compound & space group & case & functional & result \\
\hline
(001)-oriented BaTeSe2 surface & C2/c & film thickness 3.6 Å & r²SCAN & surface energy γ 0.26 J/m² \\
xifengite (Fe5Si3) & - & Pd atom occupying a Fe lattice site (15-fold site), site fraction 1/20 & SevenNet-0 (machine-learned potential) & ΔE_sub -0.49 eV \\